Simulation summary

According to transition-state theory on r²SCAN+rVV10 (no better than guessing on published processes), the initial uptake of MoOF4 with no inhibitor on clean Mo(110) vs. amorphous HfO$_2$ with 6.7 OH/nm² (precursor partial pressure 10 Pa) (remark: this method missed its lab check on sticking probabilities; first steps on ideal surfaces, not a film's selectivity; one patch of a glass that a learned potential made; this approach missed its lab check on selectivity; uptake on HfO2 may be too high; uptake on Mo(110) may be too high) has a log10 of the uptake rate ratio of Mo(110) to HfO$_2$ at 250 °C of 0.0, a log10 of the uptake rate ratio of Mo(110) to HfO$_2$ at 400 °C of 0.0 and a log10 of the uptake rate ratio of Mo(110) to HfO$_2$ at 550 °C of 0.0.